Simulation summary

formula; space group; system; method; remark; result
bond scission of adsorbed CCHCHCHCCHCHC that gives CCHCHCCCHCHC* and H* on platinum (111); -; -; harmonic transition-state theory on rev-vdW-DF2; this method missed its lab check on barriers; "200 °C forward rate constant, log10(k/s⁻¹) 7.1; 300 °C forward rate constant, log10(k/s⁻¹) 8.2; 400 °C forward rate constant, log10(k/s⁻¹) 9.0; 300 °C reverse rate constant per site at unit coverages, log10(k/s⁻¹) 6.8"
antiferrodistortive SrTiO₃; -; Ir-on-Ti substitution, charge +2, spin 3/2, about C1 symmetry, nucleus: Sr with 12 O at 2.66 to 2.83 Å, 3.37 Å from the atom with the most spin; HSE06; some of the distortion may be the host's own; "nuclear quadrupole coupling constant of ⁸⁷Sr 13.8 MHz; asymmetry parameter of the electric-field-gradient (EFG) tensor 0.20; N↑ − N↓ in the atom's Voronoi cell 0.002 electrons; s-projected spin magnetization within the atom's PAW sphere 0.001 electrons; l = 1 component of the spin population in the atom's PAW sphere 0.001 electrons; d-projected spin magnetization within the atom's PAW sphere 0.001 electrons"
vacuum-separated Hf₀.₅Zr₀.₅O₂ (001) slab containing 6 cation planes and constructed from the non-centrosymmetric orthorhombic structure (space group Pca2_1); -; polar axis c, Hf and Zr in alternate planes, with 1 HCl taken up on each face per 26 Å² cell, faces named by its polarization as cut; r²SCAN+rVV10; "not checked against measurements; the film left that phase as it relaxed, and what it became depends on the search"; "slab energy in excess of the bulk crystal and free HCl at 0 K, divided by the total area of both surfaces 0.482 J/m2; ΔE vs. bulk m-phase (P21/c) and free HCl at 0 K 171.9 meV per cation"
amorphous Ga-Zn-O with Ga:Zn = 1:1; -; "O atom (bonded to 1 Ga and 3 Zn; 2.69 Å from the defect) at interstitial H (charge -1; as H on metal; nearest metals Zn at 1.7 Å, Zn at 1.7 Å, Ga at 3.1 Å, Ga at 3.2 Å and Ga at 3.4 Å)"; LAK on r²SCAN geometries; "such values missed their lab check; a learned potential made the glass; usually not the lowest form at this charge"; NQCC C_Q for ¹⁷O 3.07 MHz
gaseous MoO2H(iPr-amd); -; name: (N,N'-diisopropylacetamidinato)hydridodioxomolybdenum; ωB97X-D3(BJ); -; "minimum H-Mo-O angle 98 deg; θ_max(H–Mo–O) 99 deg; N–Mo–N angle 61 deg; minimum N-Mo-O angle 103 deg; θ_max(N–Mo–O) 124 deg; O–Mo–O angle 113 deg"
gaseous RuBr2; -; name: ruthenium dibromide; binary-encounter-Bethe (BEB) theory on G0W0 levels//ωB97X-D3(BJ); not checked against measurements; "σ_ion (total, electron impact, 70 eV) 14.2 Å²; σ_ion (total, electron impact, 100 eV) 13.4 Å²; σ_ion (total, electron impact, 200 eV) 10.3 Å²; σ_ion (total, electron impact, 500 eV) 5.95 Å²; σ_ion (total, electron impact, 1000 eV) 3.58 Å²"
amorphous In-Zn-O with In:Zn = 1:3; -; In atom (bonded to 6 O at 2.10 to 2.30 Å), defect-free, quenched sample 5; r²SCAN with semicore states; "such values missed their lab check, which had only other elements; a learned potential made the glass"; C_Q(¹¹⁵In) 148 MHz
amorphous In-Zn-O with In:Zn = 5:1; -; "O atom (bonded to 3 In; to 4 In without the defect; 3.71 Å from the defect) at an O vacancy (charge +2; the missing O was bonded to 4 In; nearest metals In at 2.2 Å, In at 2.2 Å, In at 2.4 Å, In at 2.4 Å and In at 3.0 Å)"; r2SCAN; "such values missed their lab check; a learned potential made the glass; the sign means little, as η is near 1"; "NQCC C_Q for ¹⁷O 2.53 MHz; EFG tensor asymmetry 0.96"
a-InGaZnO (In:Ga:Zn = 1:4:1); -; "O atom (bonded to 1 Ga and 2 Zn; to 2 Ga and 2 Zn without the defect; 2.89 Å from the defect) at interstitial H (charge -1; as a hydroxyl; nearest metals Ga at 2.2 Å, Ga at 2.7 Å, Ga at 2.7 Å, Ga at 2.8 Å and In at 3.0 Å)"; r2SCAN; "such values missed their lab check; a learned potential made the glass; metals trap two of the electrons, and in HSE06 such forms are almost never as stable as charge +1; includes a lasting rearrangement of the glass"; "NQCC C_Q for ¹⁷O 4.82 MHz; EFG tensor asymmetry 0.76"
beta-Ga2O3; C2/m; S on O's site, charge +3, spin 1/2, on the O site with 3 Ga at a mean 1.91 Å, about C1 symmetry, nucleus: O with 3 Ga at 1.85 to 1.97 Å, 2.82 Å from the atom with the most spin; PBEsol on HSE06 geometries; this charge is never the stable one; "¹⁷O isotropic hyperfine coupling constant -9.29 MHz; axial component of the ¹⁷O hyperfine tensor, (A∥ − A_iso)/2 -9.85 MHz; C_Q(¹⁷O) 5.78 MHz; N↑ − N↓ in the atom's Voronoi cell 0.062 electrons"
BiSbTe3; P2/m; Pd on Sb's site, an ordered alloy; HSE06; this charge state isn't settled; "minimum Pd–Te interatomic distance in charge state +1 2.72 angstrom; off-center distance of the Pd dopant, charge state +1 0.30 angstrom; minimum Pd–Te interatomic distance in charge state -1 2.68 angstrom; off-center distance of the Pd dopant, charge state -1 0.25 angstrom; minimum Pd–Te interatomic distance in charge state -3 2.64 angstrom; off-center distance of the Pd dopant, charge state -3 1.63 angstrom"
monoclinic HfO2; P21/c; Sc on Hf's site next to interstitial Cu, charge -1, spin 1/2, about C1 symmetry, nucleus: Hf with 7 O at 2.08 to 2.26 Å and 1 Cu at 2.68 Å, 2.68 Å from the atom with the most spin; DD-PBE0 on HSE06 geometries; this charge is never the stable one; N↑ − N↓ in the atom's Voronoi cell 0.102 electrons